* Sc<sub>6</sub>AsP<sub>5</sub> (C2/m): r²SCAN mean Bader charge (Sc) 1.71 e, mean Bader charge (As) -1.62 e, mean Bader charge (P) -1.72 e
* Ni<sub>3</sub>Te<sub>4</sub>Se<sub>2</sub> (C2/m): r²SCAN mean Bader charge (Ni) 0.22 e, mean Bader charge (Te) 0.07 e, mean Bader charge (Se) -0.47 e